Simulation summary

We ran HSE06 (partly with r²SCAN force constants) + T-matrix and Boltzmann transport on Hf replacing Si (Hf$_\text{Si}$) in 4H-carborundum (4H structure, k site of the Si sublattice, charge state 0, n$_{def}$ = 1e20 cm⁻³, isotropic average) (remark: the same calculation in r2SCAN missed its lab check; from a small supercell, whose images affect the defect strongly) and found that its phonon heat conductivity at a temperature of 200 K is 184 W/(m K), its phonon heat conductivity at a temperature of 400 K is 114 W/(m K) and its phonon heat conductivity at a temperature of 600 K is 84.4 W/(m K).